At the ωB97M-V//ωB97X-D3(BJ) level, gaseous GaFCl (name: chlorofluorogallium) shows a Ga 4s character of the excess-electron orbital in the relaxed anion of 47 %, a Cl 3p character of the excess-electron orbital in the relaxed anion of 25 %, a Ga 4p character of the excess-electron orbital in the relaxed anion of 13 %, a F 2p character of the excess-electron orbital in the relaxed anion of 10 %, a proportion of the additional electron's orbital in the relaxed negative ion not described by the free atoms' occupied shells of 5 % and a root-mean-square radius of the excess electron's orbital at the optimized anion geometry of 2.0 Å.